Computed values

monoclinic hafnium oxide (space group P2_1/c, No. 14), tantalum-indium pair (Ta_Hf–In_Hf), charge -1, spin 1/2, about C1 symmetry, nucleus: Hf with 7 O at 2.04 to 2.24 Å, 3.41 Å from the atom with the most spin
functional: r²SCAN on HSE06 geometries
remark: hardly checked against measurements for such a metal; the isotropic part lacks core polarization
isotropic hyperfine coupling constant of ¹⁷⁷Hf: 23.0 MHz
dipolar ¹⁷⁷Hf hyperfine coupling constant T (A∥ = a_iso + 2T): -0.41 MHz

HfZrO4 (space group Pc), W on Hf's site next to a vacancy of O, polar orthorhombic phase, Hf and Zr in alternate (001) planes, charge +3, spin 1/2, on the O site with 2 Hf and 2 Zr at a mean 2.19 Å, about C1 symmetry, nucleus: Hf with 7 O at 1.98 to 2.83 Å, 3.96 Å from the atom with the most spin
functional: DD-PBE0 on HSE06 geometries
remark: hardly checked against measurements for such a metal; the isotropic part lacks core polarization
isotropic hyperfine coupling constant of ¹⁷⁷Hf: 4.75 MHz
dipolar ¹⁷⁷Hf hyperfine coupling constant T (A∥ = a_iso + 2T): 0.48 MHz

quartz (silica) (space group P3_221, No. 154), tin-hafnium pair (Sn_Si–Hf_Si), charge +1, spin 1/2, about C1 symmetry, nucleus: Hf with 6 O at 1.89 to 2.76 Å, part of the defect, 2.28 Å from the atom with the most spin
functional: r²SCAN on HSE06 geometries
remark: the isotropic part lacks core polarization
isotropic hyperfine coupling constant of ¹⁷⁷Hf: -22.5 MHz
dipolar ¹⁷⁷Hf hyperfine coupling constant T (A∥ = a_iso + 2T): -0.35 MHz

hafnon (hafnium silicate), silicon-silicon pair (Si_Hf–Si_Hf), charge +1, spin 1/2, about C1 symmetry, nucleus: Hf with 8 O at 2.11 to 2.28 Å, 4.55 Å from the atom with the most spin
functional: DD-PBE0 on HSE06 geometries
remark: the isotropic part lacks core polarization
isotropic hyperfine coupling constant of ¹⁷⁷Hf: -1.26 MHz
dipolar ¹⁷⁷Hf hyperfine coupling constant T (A∥ = a_iso + 2T): 0.05 MHz

gallium phosphide (GaP), substitutional hafnium on the gallium site (Hf_Ga), charge -1, spin 1, about C3v symmetry, nucleus: Hf with 4 P at 2.48 to 2.49 Å, part of the defect and with the most spin
functional: HSE
remark: hardly checked against measurements for such a metal; the orbital term is left out, and may be large; the isotropic part lacks core polarization
isotropic hyperfine coupling constant of ¹⁷⁷Hf: -11.6 MHz
dipolar ¹⁷⁷Hf hyperfine coupling constant T (A∥ = a_iso + 2T): -0.73 MHz

beta-gallium oxide, lithium-hafnium pair (Li_Ga–Hf_Ga), charge 0, spin 1/2, on the Ga site with 6 O at a mean 2.00 Å and the Ga site with 6 O at a mean 2.00 Å, about C1 symmetry, nucleus: Hf with 6 O at 1.93 to 2.23 Å, part of the defect, 4.73 Å from the atom with the most spin
functional: DD-PBE0 on HSE06 geometries
remark: the isotropic part lacks core polarization
isotropic hyperfine coupling constant of ¹⁷⁷Hf: -0.12 MHz
dipolar ¹⁷⁷Hf hyperfine coupling constant T (A∥ = a_iso + 2T): 0.03 MHz